Simulation summary

Q: What does RPBE//rev-vdW-DF2 give for the reaction dmpd* → CH3C(CH2)CHC(CH2)CH2* + H* on Ru(10-15) (dmpd: 2,4-dimethylpentadienyl)?
A: The activation energy (Ea) relative to the adsorbed reactant state is 0.90 eV.

Q: What does RPBE//rev-vdW-DF2 give for the decomposition of surface-bound MoOF₃ to surface-bound MoF₃ and oxygen adatom on Mo(111)?
A: The activation energy (Ea) relative to the adsorbed reactant state is 0.54 eV.

Q: What does optB88-vdW//rev-vdW-DF2 give for the reaction NH3* → NH2* + H* on Ir(111) precovered with 7.8 F per nm² (1.03 nm² cell) (remark: the same calculation in rev-vdW-DF2 missed its lab check on clean surfaces' barriers)?
A: The activation energy (Ea) relative to the adsorbed reactant state is 2.16 eV, the reverse activation energy relative to the separately adsorbed products is 0.90 eV and the ΔEa,app (covered − clean), with gas-phase reference states is -0.62 eV.

Task: estimate the r2SCAN+rVV10//rev-vdW-DF2 result for the reaction CH3CHOH* → CH2CHOH* + H* on Rh(111) (remark: the same calculation in rev-vdW-DF2 missed its lab check; the slab's lower magnetic state isn't used).
Answer: activation energy (Ea) relative to the adsorbed reactant state 0.49 eV